Computed values

At the rev-vdW-DF2 level, SiH3 adsorbed on a silicon-terminated Mo3Si(110) slab precovered with 4.4 chlorine atoms per nm² (1.35 nm² of surface per periodic cell) shows a shortest bond from adsorbate Si to surface Si of 2.33 Å, a shortest bond from adsorbate Si to surface Mo of 2.48 Å, a shortest bond from adsorbate H to surface Mo of 1.78 Å and a longest Si-H bond length within the adsorbate of 1.85 Å.
At the rev-vdW-DF2 level, SiH2Cl adsorbed on Si-terminated CoSi2(111) precovered with 9.9 Cl per nm² (1.12 nm² cell) (remark: the surface itself rearranges; the layer has a lower arrangement that the search missed; may include a further rebuilding of the surface) shows a shortest bond from adsorbate Si to surface Si of 2.43 Å, a longest Si-H bond length within the adsorbate of 1.49 Å and a Si-Cl bond length within the adsorbate of 2.08 Å.
At the rev-vdW-DF2 level, SiF2N(CH3)2 adsorbed on Si-terminated ZrSi2(021) (c < a < b) shows a shortest bond from adsorbate Si to surface Si of 2.32 Å, a shortest bond from adsorbate Si to surface Zr of 3.36 Å, a shortest bond from adsorbate F to surface Zr of 2.57 Å, a C-N bond length within the adsorbate of 1.46 Å, a N-Si bond length within the adsorbate of 1.70 Å and a longest Si-F bond length within the adsorbate of 1.65 Å.
At the rev-vdW-DF2 level, SiH3 adsorbed on Si-terminated tetragonal MoSi2(112) precovered with 8.1 Cl per nm² (1.24 nm² cell) (remark: the surface itself rearranges; the layer rearranges into a higher form than its reference, and a lower one may exist; the layer has a lower arrangement that the search missed; may include a further rebuilding of the surface) shows a shortest bond from adsorbate Si to surface Si of 2.51 Å, a shortest bond from adsorbate Si to surface Mo of 2.56 Å, a shortest bond from adsorbate H to surface Si of 1.71 Å and a longest Si-H bond length within the adsorbate of 1.66 Å.
According to rev-vdW-DF2, SiH3 on Si-terminated C54 TiSi2(111) with preadsorbed CH3 (10.3 nm⁻²) (1.36 nm² of surface per periodic cell) (remark: the surface itself rearranges; the layer has a lower arrangement that the search missed; may include a further rebuilding of the surface) has a shortest bond from adsorbate Si to surface Si of 2.34 Å, a shortest bond from adsorbate Si to surface Ti of 2.68 Å, a shortest bond from adsorbate H to surface Ti of 1.90 Å and a longest Si-H bond length within the adsorbate of 1.56 Å.